Calculated properties

Task: estimate the r²SCAN result for Gd2Pd2Cd in P4/mbm.
Answer: C11 116 GPa, C12 67.3 GPa, C13 72.6 GPa, C33 109 GPa, C44 36.1 GPa and C66 37.4 GPa